Calculated properties

Within r2SCAN meta-GGA, the phosphorus–vacancy complex (P_Si–V_C) in 4H-silicon carbide (P63mc) (on the quasi-cubic site of C and the quasi-cubic site of Si, net spin 1 μB at charge +2 and 0 μB at charge +1, in a metastable form at charge +1) (remark: such values missed their lab check) is found to have a relaxation energy (charge +2, from the geometry of charge +1) of 0.43 eV, a Huang Rhys factor (charge +2, from the geometry of charge +1) of 8.3, an effective phonon energy (charge +2, along the +2/+1 configuration coordinate) of 45 meV, a relaxation energy (charge +1, from the geometry of charge +2) of 0.42 eV, a Huang Rhys factor (charge +1, from the geometry of charge +2) of 8.0 and an effective phonon energy (charge +1, along the +2/+1 configuration coordinate) of 46 meV.

an intermediate in the gas-phase ligand-exchange reaction WBr5 + AlH(CH3)2 → WHBr4 + Al(CH3)2Br (doublet, with both the old and the new bonds, off the path) was studied in ωB97X-V, where its Al-Br distance (bond that the reaction forms) equals 2.40 Å and its Al-Br Mayer bond order (bond that the reaction forms) equals 0.71.

Within r²SCAN+rVV10, the etch step (*Si)SiBr3 + Br2(g) → *SiBr + SiBr4(g) (Br2 breaking the last Si-Si back bond; once the site has reacted with 2 HBr) on H-terminated Si(100)-(2×1) (one H per dimer atom) (1.18 nm² cell) (remark: may include the relief of strain in an etched pit) is found to have a change in the cell's outward dipole (after the step, with any gaseous product gone, from the surface before the step) of 0.09 e Å.

the third transition state in the aqueous cleavage of the Si-N bond of Si(CH3)2(NH2)-NHSiH3 (a cluster model of SiCN) by HF2⁻ with NH4⁺ (3 further explicit waters, etchant at 1 mol/L, its parts already together, associative path; at this point: Si-N breaks) was studied in B3LYP-D4/C-PCM, where its Si-N distance (bond to the leaving group) equals 2.573 Å and its magnitude of the imaginary frequency equals 46 cm-1.

SiH2I* on CoSi2(111) (Si-terminated) with 9.0 Cl per nm² pre-adsorbed (1.12 nm² cell) was studied in rev-vdW-DF2 (remark: the surface itself rearranges; the layer rearranges into a higher form than its reference, and a lower one may exist; may include a further rebuilding of the surface), where its net Bader charge on the adsorbate equals 0.09 e, its work function change on adsorption equals -0.28 eV and its highest harmonic wavenumber of the adsorbate equals 2237 cm-1.

interstitial H in amorphous In-Ga-Zn oxide (In:Ga:Zn = 1:1:2) (162-atom sample no. 4) was studied in HISS + transition-state theory with r²SCAN prefactors (remark: a learned potential made the glass; the activation energy is too high, to judge by measurements), where its log10 of the defect's diffusivity in cm²/s (at 400 °C, Fermi level at the conduction band minimum, with trapping at charge -1) equals -12.7.

The reaction Ge-Se + H2O → Ge-OH + H-Se of one molecule with one Ge-Se bond in amorphous GeSe2 (mean over 3 typical bonds) was studied in r²SCAN+rVV10 (remark: barely checked against measurements; a learned potential made the glass; probably about 0.2 eV too low, to judge by coupled cluster on molecules; at some sites a higher saddle may lie on the way), where its transition-state energy (relative to the free gas and the empty glass) equals 0.94 eV and its activation barrier (from the molecule's lowest state beside the bond) equals 1.35 eV.

Within r2SCAN meta-GGA, wurtzite Al0.67Sc0.33N with Ca on 8.33% of the cation sites and Ti on 8.33% of the cation sites (stress-free, one quasi-random Al24Sc16Ti4Ca4N48 cell) (remark: not checked against measurements) is found to have a lattice constant a of 3.356 Å and a lattice constant c of 5.000 Å.

Within r2SCAN meta-GGA, a periodically ordered alloy containing 1 Ni_Cu per 16 Cu lattice sites in copper (Cu) (Fm-3m) (neutral Cu15Ni cell of symmetry Im-3m, in tension along [110], other stresses relaxed) (remark: not checked against measurements; earlier instabilities weren't tested) is found to have an ideal tensile strength (first peak of the true stress) of 5.80 GPa, an engineering tensile strain at the peak stress of 7.5 % and a change in the ideal tensile strength from the pure host's of 6.7 %.

Within r2SCAN meta-GGA, an O atom (bonded to 2 In and 1 Ga at 1.84 to 2.16 Å) in amorphous In-Ga oxide (In:Ga = 1:2) (defect-free, quenched sample 4) (remark: such values missed their lab check; a learned potential made the glass) is found to have a quadrupole coupling C_Q of ¹⁷O of 6.12 MHz and a field-gradient asymmetry η of 0.51.

Within r²SCAN with half a core hole, an O atom (neighbours Ga at 1.86 Å (which has 4 O), Ga at 1.87 Å (4 O), Ga at 1.88 Å (4 O)) in a-GaZnO (Ga:Zn = 2:1) (defect-free, quenched sample 8, 1 eV broadening, energy scale calibrated to ZnO's measured peak) (remark: not checked against measurements; a learned potential made the glass) is found to have a peak cross-section of the O K-edge absorption (the only peak) of 1.49 Mb.

Sn on Si's site next to interstitial H in α-quartz SiO2 (P3221) (in its lowest form at each charge) was studied in r2SCAN meta-GGA (remark: not checked against measurements), where its lowest principal value of the elastic dipole (positive if it expands the crystal) (charge +1, Fermi level at the valence band top) equals -1.0 eV, its middle principal value of the elastic dipole (positive if it expands the crystal) (charge +1, Fermi level at the valence band top) equals 2.1 eV and its highest principal value of the elastic dipole (positive if it expands the crystal) (charge +1, Fermi level at the valence band top) equals 6.3 eV.

Rhenium incorporated on the titanium sublattice in rutile titanium dioxide (P42/mnm) (charge 0, spin 3/2, about D2h symmetry, nucleus: Ti with 6 O at 1.93 to 1.99 Å, 3.58 Å from the atom with the most spin, mean of 4 alike) was studied in HSE06 hybrid DFT (remark: hardly checked against measurements for such a metal; much of the isotropic part may be the PAW potential's error; the orbital term is left out, and may be large), where its isotropic ⁴⁷Ti hyperfine coupling a equals -0.23 MHz.

An O atom (bonded to 1 In and 3 Ga; to 3 Ga without the defect; 2.62 Å from the defect) at an O vacancy holding two H (charge +2; as one H on metal and a hydroxyl; the missing O was bonded to 2 In, 1 Ga and 1 Zn; nearest metals Zn at 1.8 Å, Ga at 1.9 Å, In at 2.8 Å, In at 2.8 Å and In at 3.2 Å) in amorphous In-Ga-Zn oxide (In:Ga:Zn = 3:2:1) was studied in HSE06 on r²SCAN geometries (remark: such values missed their lab check; a learned potential made the glass; the sign means little, as η is near 1), where its quadrupole coupling C_Q of ¹⁷O equals 3.94 MHz.

Within harmonic transition-state theory on rev-vdW-DF2, the elementary step CoH(PF3)4* → Co(PF3)4* + H* over Co/Si-terminated CoSi(100) with 20.5 Co adatoms per nm² (1.56 nm² cell) (remark: this method missed its lab check on clean surfaces' barriers; may be too fast, as any rise to the separated fragments isn't counted) is found to have a log10 of the reaction probability per collision from the gas (300 °C) of -0.7.

The band of the symmetric N-H stretch of NH2 bonded to two Ru (one mode per cell) at the reacting site before the step NH2* → NH* + H* (earlier: NH2 is adsorbed alone) on clean Ru(0001) surface (1.0 nm² cell) was studied in r²SCAN+rVV10 (remark: such values missed their lab check in r2SCAN+rVV10), where its harmonic wavenumber equals 3406 cm-1, its anharmonic wavenumber (Morse estimate) equals 3237 cm-1 and its harmonic wavenumber with D in place of H equals 2460 cm-1.

Within B2GP-PLYP-D3(BJ)//ωB97X-D3(BJ), the N2⁺ + Fe(CO)4 + 2e⁻ fragmentation channel of gas-phase Fe(CO)4(N2) under electron impact (remark: this method's mean absolute error is over its lab check's limit; the double hybrid and the other functionals disagree; a ground state's spin is unsure; spin-contaminated) is found to have a thermochemical threshold energy at 0 K of 17.51 eV.

Within harmonic transition-state theory on optB88-vdW//rev-vdW-DF2, the reaction SiH2Cl2* → SiH2Cl* + Cl* on Si-terminated NiSi2(111) precovered with 1.7 PF3 per nm² (1.15 nm² cell) (remark: the same calculation in rev-vdW-DF2 missed its lab check on clean surfaces' barriers; any barrier to entering the layer is left out; only an estimate, as no saddle converged) is found to have a log10 of the reaction probability per collision from the gas (300 °C, if the layer doesn't block it) of -3.6.

Within binary-encounter-Bethe (BEB) theory on G0W0 levels//ωB97X-D3(BJ), gaseous AlMe2(OCH2CF3) (name: dimethyl(2,2,2-trifluoroethoxo)aluminium) (remark: not checked against measurements) is found to have a total electron-impact ionization cross section at 100 eV of 17.9 Å², a total electron-impact ionization cross section at 200 eV of 15.0 Å², a total electron-impact ionization cross section at 500 eV of 9.20 Å² and a total electron-impact ionization cross section at 1000 eV of 5.69 Å².

Within HSE06 ΔSCF on r²SCAN geometries, the fluorine–magnesium complex (F_O–Mg_Sc) in C-type scandium oxide (charge 0, on the Sc site with 6 O at 2.12 Å, atom: Sc with 5 O at 2.05 to 2.15 Å and 1 F at 2.17 Å, 2.2 Å from the defect) (remark: such values missed their lab check, which had only other elements) is found to have a core-level Sc 2p binding-energy shift (relative to the same site in the perfect crystal) of 0.24 eV and a core-level Sc 2p binding-energy shift (relative to the mean over Sc's sites in the perfect crystal) of 0.21 eV.

Within optB86b-vdW on r²SCAN geometries, gold incorporated on the titanium sublattice in hexagonal Ti2AlN (P63/mmc) (remark: not checked against measurements) is found to have a solution energy (against bulk Au and bulk Ti) of 2.82 eV.

The reaction Si-C + H2S → Si-SH + H-C of one molecule with one Si-C bond in organosilicate glass (SiCOH) with CH2 as a quarter of its bridges (modelled as Si32C16O48H32) (at one 1.9 Å bond picked for a low product, with the attacked Si bonded to 1 O and 3 C, and the leaving C to 2 H and 2 Si at angles of 108°, 109° and 117° to the bond, in the product) was studied in r²SCAN+rVV10 (remark: the glass is a bond-switching model), where its distance from the attacked Si to the leaving C equals 3.70 Å, its distance from the attacked Si to the molecule's S equals 2.13 Å, its distance from the molecule's S to the transferred H equals 3.31 Å and its distance from the leaving C to the transferred H equals 1.09 Å.

Within HSE06 hybrid DFT, an O vacancy with 2 N in place of 2 O beside it near the interface of amorphous HfO2 on amorphous SiO2 (1.2 Å into the amorphous HfO2 from interface 1) (remark: one site in one model; a metastable level; involves a charge at which two N have bonded as N2 or its anion; a nearby site is lower; a lower state of another sort isn't counted; the defect moves or rebonds away from this site; includes a wider rearrangement of the stack; an unsure charge correction; this method missed its lab check) is found to have a transition level above valence band of amorphous HfO2 (+4/+3) of 2.65 eV.

Within rev-vdW-DF2, loss of one F atom from adsorbed AlF3 to the surface, forming AlF2* and F*, on Al-terminated Ni2Al3(10-11) (remark: this method missed its lab check) is found to have an activation barrier from the adsorbed reactant of 0.79 eV and an energy of the transition state relative to the gas-phase reactant of -1.80 eV.